Calculated properties

1. ThAuBi in P-6m2: r2SCAN+rVV10 density ρ 13.35 g/cc, energy above the convex hull of competing phases 266 meV/atom, energy of cohesion 4.70 eV/atom, Fermi-level density of states 0.23 per eV per atom